2H-TaLiSe2 by HSE06 hybrid DFT -> energy of formation -1.12 eV per atom
Pb3Sn (space group Pm-3m) by r2SCAN+rVV10 -> energy of formation 0.06 eV per atom
intermetallic CoCuAl3 (space group Cmcm, orthorhombic) by r2SCAN meta-GGA -> energy of formation -0.32 eV per atom
intermetallic NiCu3Ga4Al4 (space group P-43m, cubic) by r2SCAN meta-GGA -> energy of formation -0.24 eV per atom
Sn2Ga4Be2SiO14 (space group P21, monoclinic) by HSE06 hybrid DFT -> energy of formation -2.09 eV per atom
intermetallic Ti3Bi (space group Pm-3n, cubic) by r2SCAN meta-GGA -> energy of formation -0.18 eV per atom
gold lead phosphide Au2PbP2 (space group Cmcm, orthorhombic) by r2SCAN+rVV10 -> energy of formation -0.16 eV per atom
Al13Be5C4N11 (space group P3m1, trigonal) by r2SCAN+rVV10 -> energy of formation -1.18 eV per atom